{"formula": "cubic perovskite SrVO3", "xc": "r2SCAN", "formation energy [eV atom⁻¹]": -3.03}
{"formula": "Ca2AlO4", "sg": "I4/mmm, no. 139", "xc": "r²SCAN-L", "remark": "doubtful: it includes the strain energy of another functional's geometry", "formation energy [eV atom⁻¹]": -2.92}
{"formula": "Na4Ba2SrCaBi4", "sg": "C2/m, no. 12", "xc": "HSE06", "formation energy [eV atom⁻¹]": -0.82}
{"formula": "AlGa3Sn4S4", "sg": "Pm", "xc": "LDA", "remark": "doubtful: it includes the strain energy of another functional's geometry", "formation energy [eV atom⁻¹]": -0.41}
{"formula": "Hf2SnO", "sg": "Cc, no. 9", "xc": "MS-B86bl", "formation energy [eV atom⁻¹]": -1.32}
{"formula": "Ti5Fe4Ni", "sg": "P4/mmm, no. 123", "xc": "PBEsol", "formation energy [eV atom⁻¹]": -0.44}
{"formula": "Hf2VS4Te2", "sg": "P3m1", "xc": "r2SCAN", "remark": "doubtful: it includes the strain energy of another functional's geometry", "formation energy [eV atom⁻¹]": -1.30}
{"formula": "Sr2SnTe5", "sg": "Cm", "xc": "PBEsol", "formation energy [eV atom⁻¹]": -0.79}
{"formula": "HgAt2", "sg": "I-42d, no. 122", "xc": "r²SCAN+rVV10", "remark": "doubtful: it includes the strain energy of another functional's geometry", "formation energy [eV atom⁻¹]": -0.44}
{"formula": "HgCd5Se3Te3", "sg": "Pm, no. 6", "xc": "r2SCAN", "formation energy [eV atom⁻¹]": -0.56}
{"formula": "TiCoAl2", "sg": "P4/mmm, no. 123", "xc": "HSE06", "remark": "doubtful: it includes the strain energy of another functional's geometry", "formation energy [eV atom⁻¹]": -0.44}
{"formula": "IrTl2BiO8", "sg": "Cmmm, no. 65", "xc": "AM05", "remark": "doubtful: it includes the strain energy of another functional's geometry", "formation energy [eV atom⁻¹]": -0.67}